DFT results

HSE06 on r²SCAN geometries run on amorphous indium zinc oxide with an atomic In:Zn ratio of 1:2, O atom (bonded to 3 In and 1 Zn; 3.54 Å from the defect) at interstitial H (charge -1; as a hydroxyl; nearest metals Zn at 2.2 Å, Zn at 2.4 Å, Zn at 2.5 Å, In at 2.7 Å and In at 2.7 Å) (remark: such values missed their lab check; a learned potential made the glass; metals trap two of the electrons, and in HSE06 such forms are almost never as stable as charge +1; includes a lasting rearrangement of the glass; the sign means little, as η is near 1) finished: ¹⁷O NMR quadrupolar coupling parameter C_Q = 1.90 MHz
LAK on r²SCAN geometries run on amorphous gallium zinc oxide with an atomic Ga:Zn ratio of 1:2, O atom (bonded to 2 Ga and 1 Zn; 1.89 Å from the defect) at interstitial H (charge +1; as a hydroxyl; nearest metals Zn at 2.3 Å, Zn at 2.4 Å, Ga at 2.5 Å, Zn at 2.5 Å and Zn at 2.5 Å) (remark: such values missed their lab check; a learned potential made the glass) finished: ¹⁷O NMR quadrupolar coupling parameter C_Q = 5.03 MHz
LAK on r²SCAN geometries run on In-Ga-Zn oxide (amorphous, 3:2:1 metal atomic ratio), O atom (bonded to 1 In and 2 Ga; 3.82 Å from the defect) at an O vacancy holding one H (charge +1; as H on metal; the missing O was bonded to 1 In, 1 Ga and 1 Zn; nearest metals Ga at 1.7 Å, In at 2.0 Å, Zn at 3.2 Å, Ga at 3.2 Å and In at 3.7 Å) (remark: such values missed their lab check; a learned potential made the glass; includes a lasting rearrangement of the glass) finished: ¹⁷O NMR quadrupolar coupling parameter C_Q = 5.22 MHz
HSE06 on r²SCAN geometries run on amorphous Ga-Zn oxide (Ga:Zn = 5:1), O atom (neighbours Ga at 1.83 Å (which has 4 O), Ga at 1.87 Å (4 O), Zn at 2.04 Å (5 O); 2.43 Å from the defect) at interstitial H (charge -1; as H on metal; nearest metals Ga at 1.5 Å, Zn at 2.2 Å, Ga at 2.7 Å, Ga at 3.0 Å and Ga at 3.3 Å) (remark: such values missed their lab check; a learned potential made the glass; usually not the lowest form at this charge; includes a lasting rearrangement of the glass; the sign means little, as η is near 1) finished: ¹⁷O NMR quadrupolar coupling parameter C_Q = 5.89 MHz, quadrupole asymmetry parameter η = 0.90
HSE06 on r²SCAN geometries run on amorphous In-Ga-Zn oxide (In:Ga:Zn = 10:1:1), O atom (bonded to 3 In; 2.80 Å from the defect) at an O vacancy (charge +2; the missing O was bonded to 3 In and 1 Ga; nearest metals Ga at 2.2 Å, In at 2.3 Å, In at 2.8 Å and Ga at 3.9 Å) (remark: such values missed their lab check; a learned potential made the glass; includes a lasting rearrangement of the glass; the sign means little, as η is near 1) finished: ¹⁷O NMR quadrupolar coupling parameter C_Q = 2.60 MHz
HSE06 on r²SCAN geometries run on amorphous gallium zinc oxide with an atomic Ga:Zn ratio of 2:1, O atom (bonded to 2 Ga and 2 Zn; to 1 Ga and 2 Zn without the defect; 2.54 Å from the defect) at interstitial H (charge -1; as H on metal; nearest metals Ga at 1.6 Å, Zn at 2.5 Å, Zn at 3.0 Å, Zn at 3.1 Å and Zn at 3.2 Å) (remark: such values missed their lab check; a learned potential made the glass; usually not the lowest form at this charge) finished: ¹⁷O NMR quadrupolar coupling parameter C_Q = -3.58 MHz
r2SCAN run on In-Ga-Zn oxide (amorphous, 3:1:1 metal atomic ratio), O atom (bonded to 1 In, 2 Ga and 1 Zn at 1.86 to 2.50 Å), non-defective cell, melt-quench realization 8 (remark: such values missed their lab check; a learned potential made the glass) finished: ¹⁷O NMR quadrupolar coupling parameter C_Q = 2.74 MHz, quadrupole asymmetry parameter η = 0.69
HSE06 on r²SCAN geometries run on amorphous In-Ga oxide (In:Ga = 1:2), O atom (bonded to 1 In and 2 Ga at 1.85 to 2.21 Å), defect-free, quenched sample 6 (remark: such values missed their lab check; a learned potential made the glass) finished: ¹⁷O NMR quadrupolar coupling parameter C_Q = 5.38 MHz
r2SCAN run on amorphous In-Ga oxide (In:Ga = 1:5), O atom (bonded to 3 Ga; 3.83 Å from the defect) at an O vacancy holding two H (charge +2; as one H on metal and a hydroxyl; the missing O was bonded to 3 Ga; nearest metals Ga at 1.9 Å, Ga at 2.2 Å, Ga at 2.3 Å, In at 3.5 Å and Ga at 3.7 Å) (remark: such values missed their lab check; a learned potential made the glass) finished: ¹⁷O NMR quadrupolar coupling parameter C_Q = 5.54 MHz, quadrupole asymmetry parameter η = 0.65
LAK on r²SCAN geometries run on In-Ga-Zn oxide (amorphous, 1:3:2 metal atomic ratio), O atom (bonded to 2 Ga and 1 Zn; 2.87 Å from the defect) at an O vacancy holding one H (charge +1; as H on metal; the missing O was bonded to 2 Ga and 1 Zn; nearest metals Ga at 1.8 Å, Ga at 1.9 Å, Zn at 2.2 Å, Ga at 2.9 Å and Zn at 3.4 Å) (remark: such values missed their lab check; a learned potential made the glass) finished: ¹⁷O NMR quadrupolar coupling parameter C_Q = 5.31 MHz
r2SCAN run on amorphous In-Zn oxide (In:Zn = 5:1), O atom (bonded to 3 In; 3.29 Å from the defect) at an O vacancy (charge +2; the missing O was bonded to 3 In; nearest metals In at 2.2 Å, In at 2.4 Å, In at 2.7 Å, Zn at 2.9 Å and In at 3.4 Å) (remark: such values missed their lab check; a learned potential made the glass) finished: ¹⁷O NMR quadrupolar coupling parameter C_Q = 4.56 MHz, quadrupole asymmetry parameter η = 0.55
HSE06 on r²SCAN geometries run on amorphous gallium zinc oxide with an atomic Ga:Zn ratio of 1:1, O atom (bonded to 2 Ga and 1 Zn; 2.73 Å from the defect) at an O vacancy (charge 0; the missing O was bonded to 2 Ga and 1 Zn; nearest metals Ga at 1.4 Å, Zn at 1.9 Å, Ga at 2.0 Å, Ga at 3.3 Å and Ga at 3.4 Å) (remark: such values missed their lab check; a learned potential made the glass) finished: ¹⁷O NMR quadrupolar coupling parameter C_Q = 4.37 MHz
r2SCAN run on In-Ga-Zn oxide (amorphous, 5:1:3 metal atomic ratio), O atom (bonded to 3 In; 2.94 Å from the defect) at an O vacancy with one H 2.5 Å away (charge -1; as H on metal; the missing O was bonded to 2 In, 1 Ga and 1 Zn; the metals nearest to the vacant site are In at 1.8 Å, In at 1.9 Å, In at 2.7 Å, In at 3.3 Å and Ga at 3.6 Å) (remark: such values missed their lab check; a learned potential made the glass; it may ionize in a larger cell; metals trap two of the electrons, and in HSE06 such forms are almost never as stable as charge +1) finished: ¹⁷O NMR quadrupolar coupling parameter C_Q = 5.50 MHz, quadrupole asymmetry parameter η = 0.82
r2SCAN run on In-Ga-Zn oxide (amorphous, 2:1:3 metal atomic ratio), O atom (bonded to 1 In, 1 Ga and 1 Zn; 3.96 Å from the defect) at interstitial H (charge +1; as a hydroxyl; nearest metals Zn at 2.4 Å, Zn at 2.5 Å, Zn at 2.6 Å, Ga at 2.9 Å and Zn at 3.2 Å) (remark: such values missed their lab check; a learned potential made the glass; includes a lasting rearrangement of the glass) finished: ¹⁷O NMR quadrupolar coupling parameter C_Q = 5.95 MHz, quadrupole asymmetry parameter η = 0.72
LAK on r²SCAN geometries run on amorphous indium zinc oxide with an atomic In:Zn ratio of 1:3, O atom (bonded to 1 In and 2 Zn; to 1 In and 3 Zn without the defect; 3.43 Å from the defect) at an O vacancy with one H 3.2 Å away (charge -1; as H on metal; the missing O was bonded to 4 Zn; the metals nearest to the vacant site are Zn at 1.5 Å, Zn at 1.6 Å, Zn at 2.0 Å, Zn at 2.7 Å and Zn at 3.2 Å) (remark: such values missed their lab check; a learned potential made the glass; it may ionize in a larger cell; metals trap two of the electrons, and in HSE06 such forms are almost never as stable as charge +1) finished: ¹⁷O NMR quadrupolar coupling parameter C_Q = 3.41 MHz
r2SCAN run on In-Ga-Zn oxide (amorphous, 1:3:6 metal atomic ratio), O atom (bonded to 2 Ga and 2 Zn; 3.52 Å from the defect) at an O vacancy holding two H (charge +2; as one H on metal and a hydroxyl; the missing O was bonded to 1 Ga and 3 Zn; nearest metals Ga at 1.6 Å, Zn at 2.1 Å, Zn at 2.1 Å, Zn at 2.6 Å and In at 3.4 Å) (remark: such values missed their lab check; a learned potential made the glass) finished: ¹⁷O NMR quadrupolar coupling parameter C_Q = -2.31 MHz, quadrupole asymmetry parameter η = 0.84
LAK on r²SCAN geometries run on low-density non-crystalline InGaZnO4 (mass density 5.53 g/cm³), O atom (bonded to 1 In and 3 Zn; 3.71 Å from the defect) at interstitial H (charge +1; as a hydroxyl; nearest metals Zn at 2.4 Å, Ga at 2.7 Å, Zn at 2.8 Å, Ga at 2.8 Å and Zn at 2.9 Å) (remark: such values missed their lab check; a learned potential made the glass) finished: ¹⁷O NMR quadrupolar coupling parameter C_Q = 2.76 MHz
HSE06 on r²SCAN geometries run on amorphous gallium zinc oxide with an atomic Ga:Zn ratio of 1:5, O atom (neighbours Zn at 1.79 Å (which has 3 O), Zn at 1.91 Å (4 O), Zn at 1.91 Å (4 O); 3.02 Å from the defect) at an O vacancy (charge 0; the missing O was bonded to 1 Ga and 2 Zn; nearest metals Ga at 1.5 Å, Zn at 1.5 Å, Zn at 2.2 Å, Zn at 3.2 Å and Zn at 3.6 Å) (remark: such values missed their lab check; a learned potential made the glass) finished: ¹⁷O NMR quadrupolar coupling parameter C_Q = 3.76 MHz, quadrupole asymmetry parameter η = 0.79
LAK on r²SCAN geometries run on In-Ga-Zn oxide (amorphous, 1:2:1 metal atomic ratio), O atom (bonded to 2 Ga and 1 Zn; 3.50 Å from the defect) at an O vacancy holding one H (charge -1; as H on metal; the missing O was bonded to 1 In, 1 Ga and 1 Zn; nearest metals Zn at 1.7 Å, Ga at 1.9 Å, In at 2.6 Å, Ga at 3.0 Å and Ga at 3.4 Å) (remark: such values missed their lab check; a learned potential made the glass; it may ionize in a larger cell; metals trap two of the electrons, and in HSE06 such forms are almost never as stable as charge +1) finished: ¹⁷O NMR quadrupolar coupling parameter C_Q = 4.79 MHz
LAK on r²SCAN geometries run on In-Ga-Zn oxide (amorphous, 2:3:1 metal atomic ratio), O atom (bonded to 2 In, 1 Ga and 1 Zn; 3.73 Å from the defect) at interstitial H (charge +1; as a hydroxyl; nearest metals Ga at 2.3 Å, In at 2.6 Å, In at 2.7 Å, In at 2.9 Å and In at 2.9 Å) (remark: such values missed their lab check; a learned potential made the glass) finished: ¹⁷O NMR quadrupolar coupling parameter C_Q = -1.02 MHz
HSE06 on r²SCAN geometries run on In-Ga-Zn oxide (amorphous, 1:4:1 metal atomic ratio), O atom (bonded to 1 In and 2 Ga at 1.97 to 2.07 Å), non-defective cell, melt-quench realization 5 (remark: such values missed their lab check; a learned potential made the glass) finished: ¹⁷O NMR quadrupolar coupling parameter C_Q = 3.39 MHz
LAK on r²SCAN geometries run on amorphous In-Zn oxide (In:Zn = 2:1), O atom (bonded to 1 In and 3 Zn; 2.70 Å from the defect) at an O vacancy (charge 0; the missing O was bonded to 1 In and 2 Zn; nearest metals Zn at 1.7 Å, In at 1.8 Å, Zn at 2.4 Å, In at 3.5 Å and In at 3.5 Å) (remark: such values missed their lab check; a learned potential made the glass; includes a lasting rearrangement of the glass; the sign means little, as η is near 1) finished: ¹⁷O NMR quadrupolar coupling parameter C_Q = 3.84 MHz
HSE06 on r²SCAN geometries run on In-Ga-Zn oxide (amorphous, 5:1:6 metal atomic ratio), O atom (bonded to 2 In and 2 Zn; 3.00 Å from the defect) at interstitial H (charge -1; as H on metal; nearest metals Zn at 1.7 Å, Zn at 1.8 Å, Zn at 2.9 Å, Zn at 2.9 Å and In at 3.1 Å) (remark: such values missed their lab check; a learned potential made the glass; usually not the lowest form at this charge; the sign means little, as η is near 1) finished: ¹⁷O NMR quadrupolar coupling parameter C_Q = 2.86 MHz
LAK on r²SCAN geometries run on amorphous Ga2O3, O atom (bonded to 3 Ga; 3.15 Å from the defect) at interstitial H (charge -1; as a hydroxyl; nearest metals Ga at 2.4 Å, Ga at 2.4 Å, Ga at 2.9 Å, Ga at 3.3 Å and Ga at 3.4 Å) (remark: such values missed their lab check; a learned potential made the glass; metals trap two of the electrons; includes a lasting rearrangement of the glass) finished: ¹⁷O NMR quadrupolar coupling parameter C_Q = 5.31 MHz